Q: What does PBEsol give for Sn substituting for Al in ScAlN2 (space group R-3m) (1 in 7)?
A: The lattice parameter a is 3.054 Å, the cell length c is 14.89 Å, the average nearest-neighbor distance at the 6-coordinate dopant site is 2.166 Å and the change in average atomic volume is 2.706 %.

Task: estimate the PBE result for the ordered In$_{0.8}$Al$_{0.2}$P (100) surface (space group I$\bar{4}$) (thickness t = 9.3 Å).
Answer: surface energy 0.8 J m⁻²

Task: estimate the SevenNet-l3i5 (machine-learned potential) result for TiGe$_{2}$O$_{6}$ (space group C2).
Answer: transverse elastic wave velocity in the polycrystal 2.344 km/s and elastic-constant Debye temperature T$_{D}$ 302.8 K

Task: estimate the PW91 result for the ZnO (10$\bar{1}$0) surface (thickness t = 8.4 Å) (remark: doubtful: it includes the strain energy of another functional's geometry).
Answer: surface energy 1.1 J m⁻²

Task: estimate the optB86b-vdW result for the WGeSi (100) surface (space group I4mm) (thickness t = 11.4 Å) (remark: doubtful: it includes the strain energy of another functional's geometry).
Answer: surface energy 2.6 J m⁻²

Q: What does LDA give for the AlCu (11$\bar{2}$0) surface (space group R$\bar{3}$m) (thickness t = 8.3 Å)?
A: The E$_{vac}$ − E$_{F}$ is 4.6 eV.

Q: What does PBE+D4 give for the CsAg$_{3}$S$_{2}$ (100) surface (space group C2/m) (thickness t = 14.6 Å)?
A: The IP is 4.0 eV.

Task: estimate the PBEsol result for the (100) surface of BiNbTe4 (space group Pmn21) (3.8 Å film).
Answer: average nearest-neighbor distance ⟨d$_{NN}$⟩ 2.669 Å, slab thickness between the outermost nuclei 2.935 Å and shortest nearest-neighbor distance 2.605 Å